DFT results

Task: estimate the r²SCAN result for a (11$\bar{2}$0)-cut slab of Pt$_{7}$Ni$_{2}$ (about 7 Å thick ({211} on the underlying cubic axes)) (remark: doubtful).
Answer: work function 5.41 eV

Task: estimate the GGA-PBEsol result for a neutral vacant chlorine site in a sheet of ZrBrCl (36-atom cell).
Answer: ionization potential 4.12 eV

Task: estimate the HSE result for a rhombohedral K$_{2}$Na$_{2}$HgAs$_{2}$(11$\bar{2}$0) slab in R$\bar{3}$m (5.3 Å film).
Answer: calculated band gap 1.32 eV

Task: estimate the r2SCAN+rVV10 result for Al substituting for Fe in HfTaFe4 in F-43m (1 in 16) (remark: doubtful).
Answer: net spin moment of the cell 26.46 μB

Q: What does r2SCAN+SOC give for germanium on the gallium site in hexagonal Hf$_{3}$Ta$_{2}$Ga$_{3}$ in P6$_{3}$/mcm (1 in 12) (remark: doubtful: it includes the strain energy of another functional's geometry)?
A: The substitution energy is -0.69 eV.

Task: estimate the GGA-PBEsol result for Li substituting for Ni in Fe2Co3Pt2Ni in C2 (1 in 4).
Answer: substitution energy 0.20 eV

Task: estimate the HSE06+SOC result for monoclinic Ga$_{3}$AlBAs$_{5}$ in Cm.
Answer: calculated widest gap near the Fermi level 1.374 eV and calculated gap between filled and empty levels 1.374 eV

Task: estimate the r2SCAN+D3(BJ) result for a neutral Cu vacancy (site 1 of 4) in Cu9Al2Ge in P4/mmm (48-atom cell, from the pure elements).
Answer: formation energy 0.66 eV

Task: estimate the r²SCAN result for a neutral vacant strontium site in trigonal SrLaAg$_{2}$Ge$_{2}$ in P$\bar{3}$m1 (24-atom cell).
Answer: mean outward shift of the defect site's first shell of neighbours -0.004 Å and largest shift of a host atom 0.074 Å

Task: estimate the HSE result for orthorhombic BaYCuS$_{3}$ in Cmcm.
Answer: calculated widest gap near the Fermi level 2.147 eV and calculated gap between filled and empty levels 2.147 eV

Q: What does r²SCAN give for orthorhombic Cd$_{7}$ZnS$_{8}$ in Imm2?
A: The lattice constant a is 7.721 Å, the lattice constant b is 10.75 Å and the lattice constant c is 7.739 Å.

Task: estimate the r²SCAN result for a neutral Sn vacancy in SrRh6Sn3As in P-6m2 (33-atom cell).
Answer: mean outward shift of the defect site's first shell of neighbours 0.032 Å and largest shift of a host atom 0.286 Å

Q: What does SevenNet-0 (machine-learned potential) give for orthorhombic MnFe$_{5}$Al$_{6}$ in Cmmm (remark: without LO-TO splitting)?
A: The highest zone-center phonon is 319 cm-1.

Task: estimate the HSE result for triclinic Mg$_{2}$Pb$_{2}$Se$_{3}$Te in P1.
Answer: volume 26.9 Å³/atom

Task: estimate the r2SCAN+D3(BJ) result for the point defect V_Hf⁰ (site 4 of 4) in ordered HfS₀.₂₅Se₀.₂₅Te₁.₅ in Pm, monoclinic (24-atom host supercell).
Answer: mean outward shift of the defect site's first shell of neighbours 0.240 Å and largest shift of a host atom 1.799 Å

Q: What does B1WC give for orthorhombic Cu$_{2}$ZnSiS$_{4}$?
A: The calculated widest gap near the Fermi level is 2.522 eV and the calculated gap between filled and empty levels is 2.522 eV.
Experiment gives it a band gap of 3.04 eV (orthorhombic, wurtzite-derived).

Task: estimate the HSE result for a neutral native boron interstitial in rhombohedral PbB$_{2}$ZrO$_{6}$ in R$\bar{3}$ (30-atom cell, from the pure elements).
Answer: formation energy 3.86 eV

Q: What does r2SCAN+SOC give for hexagonal RuAl$_{6}$Si$_{2}$ in P$\bar{6}$2m?
A: The volume is 15.8 Å³/atom.

Task: estimate the PET-OMat-S (machine-learned potential) result for tetragonal CdZn$_{3}$Se$_{4}$ in I$\bar{4}$2m.
Answer: shear modulus (Hill average) 24.24 GPa, Young's modulus (Hill average) 63.03 GPa, elastic constant C11 73.13 GPa, elastic constant C12 42.69 GPa, elastic constant C13 42.09 GPa and elastic constant C33 72.36 GPa

Q: What does HSE give for Nb substituting for Hf in HfRu2FeC in P2/m (1 in 6)?
A: The density of states within about 0.4 eV of the Fermi level is 0.245 states/eV per atom.

Task: estimate the GGA-PBEsol result for CoNiGeSi in Pmm2.
Answer: lattice constant a 2.970 Å, lattice constant b 3.347 Å, lattice constant c 4.760 Å, density 7.664 g/cm³, mean distance to the nearest neighbour 2.355 Å and shortest distance between two atoms 2.332 Å

Task: estimate the GGA-PBEsol result for a neutral native potassium interstitial in rhombohedral RbKPb$_{2}$I$_{6}$ in R3 (30-atom cell, from the pure elements).
Answer: formation energy -0.71 eV

Task: estimate the rVV10 result for Sb substituting for Se (site 1 of 3) in In4Se3S in Imm2 (1 in 12).
Answer: calculated gap between filled and empty levels 0.000 eV

Q: What does GGA-PBEsol give for niobium on the vanadium site in hexagonal V$_{2}$CrB$_{6}$ in P6/mmm (1 in 12)?
A: The density of states within about 0.4 eV of the Fermi level is 0.446 states/eV per atom, the spin polarisation near the Fermi level is 10.18 %, the net spin moment of the cell is 5.206 μB and the largest spin moment on one atom is 1.033 μB.

Q: What does HSE give for cubic RuSn in Pm$\bar{3}$m (remark: doubtful: it includes the strain energy of another functional's geometry)?
A: The formation energy is -0.23 eV/atom.

Task: estimate the r2SCAN+D3(BJ) result for rhombohedral AlBAs$_{2}$ in R3m.
Answer: formation energy -0.13 eV/atom

Q: What does HSE give for lead on the gallium site in tetragonal In$_{2}$Ga$_{2}$PAs$_{3}$ in P$\bar{4}$m2 (1 in 8) (remark: doubtful: it includes the strain energy of another functional's geometry)?
A: The substitution energy is 1.83 eV.

Task: estimate the HLE17 result for cubic K$_{2}$MnCl$_{6}$ in Fm$\bar{3}$m.
Answer: largest spin moment on one atom 3.418 μB

Q: What does HSE give for a rhombohedral MgSc$_{4}$PdCu$_{2}$(11$\bar{2}$0) slab in R$\bar{3}$m (7.0 Å film)?
A: The calculated band gap is 0.00 eV.

Q: What does GGA-PBEsol give for a neutral silicon antisite on the bismuth site in a sheet of SiBiTe$_{3}$ (30-atom cell) (remark: doubtful)?
A: The work function is 4.75 eV.

Task: estimate the GGA-PBEsol result for monoclinic Na$_{4}$FeO$_{3}$ in Cc.
Answer: largest spin moment on one atom 3.121 μB

Task: estimate the PET-OMAD-S (machine-learned potential) result for monoclinic SrCa$_{3}$Cd$_{4}$P$_{6}$ in Cm.
Answer: formation energy -0.74 eV/atom